Simulation summary

Task: estimate the ωB97M-V/SMD//B3LYP-D4 with no outer waters result for aqueous [Ge(C2O4)2(H2O)2] (octahedral, singlet, ligand bound by 4 carboxyl O; ligand, in any protonation state: oxalate).
Answer: minimum WBI of the Ge–O bonds to the ligand's carboxyl donor atoms 0.53, highest Wiberg bond index for coordination of the ligand's carboxyl oxygen to germanium 0.56 and Wiberg index of the germanium–water bond 0.43